DFT results

Cd2AsBr, ultrathin sheet, bilayer, 0° twist, Cd atop Cd by PBE+D3(BJ) → interlayer binding energy of the bilayer 0.277 J/m^2
CaCl2, ultrathin sheet, bilayer, 0° twist, Cl atop Cl by optB88-vdW → interlayer binding energy of the bilayer 0.151 J/m^2
Sb2Se2Te, ultrathin sheet, bilayer, 0° twist, Se atop Se by PET-OMAD-S+D3(BJ) (machine-learned potential) → interlayer binding energy of the bilayer 0.395 J/m^2
SnSSe, ultrathin sheet, bilayer, one layer rotated by 180°, Se directly above S by r²SCAN+D3(BJ) → interlayer binding energy of the bilayer 0.166 J/m^2